First-principles data

At the transition-state theory on HSE06-D3(BJ)//r2SCAN+rVV10 level, the reaction Si3H8(g) → Si2H5* + SiH3* (dissociative adsorption) at the two atoms of the upper terrace's last dimer (bare Si and bare Si) on stepped silicon (001)-(2×1) surface, rebonded SB edge structure, all other surface sites capped by H (4.73 nm² cell) (remark: r2SCAN+rVV10 missed its lab check on barriers) shows a base-10 logarithm of the per-site rate (s⁻¹, per free site) of barrier crossing from the gas at 1 Torr and 400 °C of 1.2, a base-10 logarithm of the per-site rate (s⁻¹, per free site) of barrier crossing from the gas at 1 Torr and 600 °C of 1.1, a base-10 logarithm of the per-site rate (s⁻¹, per free site) of barrier crossing from the gas at 1 Torr and 800 °C of 1.1, a base-10 logarithm of the per-site rate (s⁻¹, per free site) of barrier crossing from the gas at 1 Torr and 1000 °C of 1.1, a common logarithm of the rate constant in s⁻¹ for the adsorbed reactant to cross the barrier at 400 °C of 8.1 and a common logarithm of the rate constant in s⁻¹ for the adsorbed reactant to cross the barrier at 600 °C of 9.0.
According to transition-state theory on r2SCAN+rVV10, the reaction O-WF5* + Si2H6 → O-WHF4* + SiH2(SiH3)F (ligand swap with a co-reactant; following O-H* + WF6 → O-WF5* + HF; the grafted W is bonded to one O of the surface) on α-cristobalite SiO2(101) with 4.9 single silanols per nm² (1.63 nm² cell) (remark: not checked against measurements) has a base-10 logarithm of the per-site rate (s⁻¹, per free site) of barrier crossing from the gas at 1 Torr and 100 °C of -9.2, a base-10 logarithm of the per-site rate (s⁻¹, per free site) of barrier crossing from the gas at 1 Torr and 200 °C of -7.1, a base-10 logarithm of the per-site rate (s⁻¹, per free site) of barrier crossing from the gas at 1 Torr and 300 °C of -5.7, a base-10 logarithm of the per-site rate (s⁻¹, per free site) of barrier crossing from the gas at 1 Torr and 400 °C of -4.7, a common logarithm of the rate constant in s⁻¹ for the adsorbed reactant to cross the barrier at 100 °C of -3.0 and a common logarithm of the rate constant in s⁻¹ for the adsorbed reactant to cross the barrier at 200 °C of 0.0.